Formula, Case, Theory, Remark, Rhodium 3d5/2 electron binding energy below the Fermi level after calibration against a single experimental peak [eV], Rh 3d5/2 binding energy shift relative to the substrate peak [eV]
clean Rh(111), "surface Rh atom (bonded to H and 9 Rh; level with the adsorbate-free surface's top heavy atom; one of 6 alike) beside reacted SiH4 (split into SiH (on Rh) and 3 × H (on Rh)), 1.01 nm⁻² coverage", PBEsol ΔSCF on r2SCAN+rVV10 geometries, "its lab check passed, but had no case like this; other products may be lower", 306.82, -0.40